First-principles data

With transition-state theory on r2SCAN+rVV10 (no better than guessing on published processes), we obtain for the initial uptake of MoF6 with no inhibitor on bare cubic TaN(100), distorted versus amorphous Si3N4 with 4.3 NH2 and 4.3 NH per nm² (precursor pressure of 10 Pa) (remark: this method missed its lab check on sticking probabilities; first steps on ideal surfaces, not a film's selectivity; one patch of a glass that a learned potential made; the slab has a lower form; this approach missed its lab check on selectivity; uptake on TaN(100) may be too high) a log₁₀(r(TaN(100))/r(Si3N4)), T = 250 °C of 0.2, a log₁₀(r(TaN(100))/r(Si3N4)), T = 400 °C of 1.0 and a log₁₀(r(TaN(100))/r(Si3N4)), T = 550 °C of 1.7.